DD-RSH-CAM predicts that W on the Si site (WSi) in HfSiO4 (hafnium orthosilicate) in No. 141 (remark: spin-orbit coupling matters here, and is left out; less sure for a partly filled d or f shell) has an E(-4/-1) - E_VBM of 7.49 eV and an E_CBM - E(-4/-1) of 1.40 eV. r2SCAN gives the B–Sc complex (BMg–ScMg) in MgO (magnesia) (most favourable atomic arrangement for each defect charge) (remark: not checked against measurements) an E(+1/+2) - E_VBM of 4.39 eV, a ∂(ε(+2/+1) − E_VBM)/∂P of -15 meV/GPa and a pressure dependence of the (+2/+1) level depth below EC, d(EC − ET)/dP of 76 meV/GPa. HSE06 predicts that the In–vacancy pair (InGe–VGe) in Ge (germanium) (total spin moment of 1 μB in the -2 charge state and 0 μB in the -3 charge state) (remark: it has rearranged away from the named sites; depends on the cell's size) has an E(-3/-2) - E_VBM of 0.59 eV and an E_CBM - E(-3/-2) of 0.20 eV. rev-vdW-DF2 gives vanadium on Mo's site beside O on Se's site in free-standing monolayer 2H-MoSe2 (remark: such values missed their lab check) an E(0/+1) - E_VBM of -0.27 eV, a donor ionization energy (0/+1) of 1.77 eV, an absolute (+1/0) transition level (vacuum level = 0) of -5.81 eV, an acceptor ionization energy (-1/0) of 0.50 eV, an E_CBM - E(-1/0) of 0.99 eV and an absolute (0/-1) transition level (vacuum level = 0) of -5.03 eV. DD-r2SCAN gives Rh on the Hf site (RhHf) in HfZrO4 (hafnium zirconate) in No. 7 (total spin moment of 0 μB in the -1 charge state and 1 μB in the -2 charge state) an E(-2/-1) - E_VBM of 3.84 eV and an E_CBM - E(-2/-1) of 2.49 eV. HISS gives Mg on Hf's site next to Ti on Hf's site in monoclinic HfO2 in P21/c (net spin 0 μB at charge 0 and 1 μB at charge -1, in a metastable form at charge 0) (remark: may be a broken-symmetry spin state; one charge is never the lowest (negative U); this method missed its lab check) an acceptor ionization energy (-1/0) of 1.16 eV and an E_CBM - E(-1/0) of 5.42 eV. HSE06 gives Ti on the B site (TiB) in c-boron nitride (most favourable atomic arrangement for each defect charge) (remark: not checked against measurements) an acceptor ionization energy (-1/0) of 5.42 eV, a ∂(ε(0/-1) − E_VBM)/∂P of 7 meV/GPa and a pressure dependence of the (0/-1) level depth below EC, d(EC − ET)/dP of -4 meV/GPa. r2SCAN gives the Cl–vacancy complex (ClC–VSi) in 4H-carborundum (hexagonal Si site plus cubic (k) C site, M(q = +2) = 1 μ_B, M(q = +1) = 2 μ_B) (remark: the spin is unsure; may be a broken-symmetry spin state; this method missed its lab check) an E(+1/+2) - E_VBM of 0.44 eV and an E_CBM - E(+1/+2) of 2.17 eV. DD-RSH-CAM predicts that P on the O site (PO) in α-quartz germanium oxide (remark: not converged with the cell's size; an unsure finite-size correction; the carriers may be the host's own; a charge may not be stable; the host's gap may be too wide; this method missed its lab check) has an E(+6/+7) - E_VBM of 2.64 eV and an E_CBM - E(+6/+7) of 5.73 eV. HSE06 gives Ru interstitial within a freestanding 2H-WSe2 monolayer (remark: the same atoms are lower as another defect; such values missed their lab check) an E(0/+1) - E_VBM of 0.21 eV, a donor ionization energy (0/+1) of 1.87 eV, an absolute (+1/0) transition level (vacuum level = 0) of -5.27 eV, an acceptor ionization energy (-1/0) of 1.27 eV, an E_CBM - E(-1/0) of 0.81 eV and an absolute (0/-1) transition level (vacuum level = 0) of -4.21 eV. DD-r2SCAN gives a vacancy of Ge next to interstitial O in zinc-blende SiGe in F-43m (an ordered alloy, net spin 0 μB at charge 0 and 1 μB at charge -1, in a metastable form at charge -1) an acceptor ionization energy (-1/0) of 0.58 eV and an E_CBM - E(-1/0) of 0.52 eV. r2SCAN+rVV10+SOC predicts that monolayer penta-PdS2 (free-standing) containing Co_Pd (remark: such values missed their lab check) has an acceptor ionization energy (-1/0) of 1.83 eV, an E_CBM - E(-1/0) of -0.42 eV and an absolute (0/-1) transition level (vacuum level = 0) of -3.91 eV.